[LDA (VWN)] alpha-quartz GeO2 (P3221) (remark: doubtful: it includes the strain energy of another functional's geometry): energy relative to the rutile structure = 144.4 meV/atom
[LDA (VWN)] γ-MgH₂, started as Pca21 (remark: doubtful: it includes the strain energy of another functional's geometry): energy relative to the rutile structure = -2.45 meV/atom